Calculated properties

| Compound | Symmetry | Case | Method | Remark | Activation energy of diffusion with equilibrium vacancies (W-rich) [eV] | Activation energy of diffusion with equilibrium vacancies (C-rich) [eV] |
|---|---|---|---|---|---|---|
| tungsten carbide (W2C) | #162 | Pd diffusing by the vacancy mechanism, on W's site, paired with a vacancy of W, rich limits set by the pure elements or spontaneous vacancies, ignoring other compounds | optB86b-vdW on r²SCAN geometries | the same calculation in r2SCAN missed its lab check; diffusion in real samples may be far faster | 4.37 | 4.29 |